Simulation summary

Crystal	Symmetry	System	Functional	Remark	γ_surf [J m-2]
Ti3Al6Ge	Cmmm	(010) surface	DFT (PBEsol)	-	1.46
scandium rhodium telluride (ScRhTe)	P63mc	(10-13) slab	r2SCAN meta-GGA	-	0.99
LiCu3 intermetallic	Pmmn	(100) slab	r2SCAN meta-GGA	-	1.21
rhombohedral C3S(01-12) surface	-	-	r2SCAN meta-GGA	-	1.26
MgAgIn intermetallic	F-43m	(111) slab	r2SCAN meta-GGA	-	0.71
NiIr3 intermetallic	P63/mmc	(30-31) slab	r2SCAN meta-GGA	-	2.52
MgHfB2O6(01-12) surface	R-3	alternative termination	r2SCAN meta-GGA	may be polar	3.08
Ta4NbRe5 intermetallic	Pm	(100) slab	r2SCAN meta-GGA	-	3.27